Calculated properties

| compound | space group | system | method | remark | result |
|---|---|---|---|---|---|
| In4 N3 P1 | P-43m, #215 | - | r2SCAN meta-GGA | without LO-TO splitting | top zone-centre optical mode 500 cm-1 |
| Ba2 Ca1 Nb1 O6 | C2/m, #12 | - | HISS | - | atomic volume 15.2 Å³ per atom |
| As2 Ga3 N1 | I-4m2, #119 | +0.5% biaxial strain parallel to (001) | HSE06 hybrid DFT | - | calculated bandgap energy 0.30 eV |
| Zr4Ta3TiGe4 | I-42m | - | AM05 | - | density of states N(E) averaged over approximately EF ± 0.4 eV 0.523 states/eV per atom |